First-principles data

C10H4Cl4N2O2 (C2/c, No. 15), at p = 3 GPa
functional: TASK
calculated minimum direct band gap: 3.123 eV

Al3 Co1 Ni2 Ru2 (R3m, No. 160)
functional: PBEsol
electronic density of states near the Fermi level (within about 0.2 eV): 0.761 states/eV per atom
spin polarisation in the vicinity of the Fermi level: -48.40 %
largest single-site spin moment (m_max): 1.675 μB

Ag1 F4 La1 (P4/mmm, No. 123)
functional: PBEsol
average electron effective mass: 0.56 m0

HfTi4N5 (Immm), +1% uniaxial strain along [010]
functional: rev-vdW-DF2
calculated bandgap: 0.00 eV

Al12 Co1 Ni1 (P-1, No. 2)
functional: GAM
volume: 14.5 Å³/atom

Cd1 Hg4 Sn1 Te8 Zn2 (Cm, No. 8)
functional: PBEsol
volume: 32.2 Å³/atom

TaPd7 (I4/mmm), -1.5% biaxial strain in the (110) plane
functional: PBEsol
electronic density of states near the Fermi level (within about 0.2 eV): 0.467 states/eV per atom
strain energy E_s: 8.436 meV per atom
mean in-plane stress (negative in compression): -5.822 GPa

Br6 Hf1 Ru1 (P-31m, No. 162)
functional: r2SCAN+rVV10
G_Hill: 9.88 GPa
E_VRH: 24.65 GPa
elastic stiffness c11: 24.97 GPa
elastic stiffness c12: 6.27 GPa
elastic stiffness c13: 7.57 GPa